Simulation summary

Q: What does PET-OMAD-S+D3(BJ) (machine-learned potential) give for InN (F-43m) (+2.4% biaxial strain in the (001) plane)?
A: The E_strain is 6.697 meV atom⁻¹ and the average in-plane stress (tensile positive) is 2.802 GPa.

Task: estimate the HSE06 result for orthorhombic In4AlP4Sb (Imm2, #44) (+1.5% uniaxial strain along [010], other dimensions held).
Answer: min. optical phonon freq. at Γ (imag. as negative) 42.69 1/cm

Q: What does GGA-PBEsol give for orthorhombic Nb3Ru6MnFe2 (Immm, #71) (remark: doubtful: the average over energy may be far from the value at the Fermi level itself, and can even change the other way)?
A: The electronic density of states near the Fermi level (within about 0.4 eV) is 0.790 states/eV per atom.

Q: What does evGW0@r²SCAN give for Ca2AgO6I (R3) (+4.5% uniaxial strain along [1-100], other dimensions held)?
A: The calculated minimum vertical band gap is 3.864 eV.

Q: What does PET-OMAD-S (machine-learned potential) give for orthorhombic La2B3C (Imm2, #44) (remark: without LO-TO splitting)?
A: The highest phonon wavenumber at q = 0 (without LO–TO splitting) is 751 1/cm.

Task: estimate the HSEsol+SOC result for monoclinic W2NbC2Si (Cm, #8).
Answer: calculated VBM–CBM gap 0.00 eV

Q: What does LDA give for trigonal K3ClBr2 (P-3m1, #164) (at 0.5 GPa)?
A: The orientationally averaged electronic relative permittivity εr,∞ is 2.587, the long-wavelength index of refraction (isotropic average) is 1.609 and the birefringence Δn (ne − no) is -0.002.

Q: What does r²SCAN give for tetragonal InGa2Sb3 (I-4m2, #119) (at 2 GPa) (remark: without LO-TO splitting)?
A: The highest phonon wavenumber at q = 0 (without LO–TO splitting) is 224 1/cm.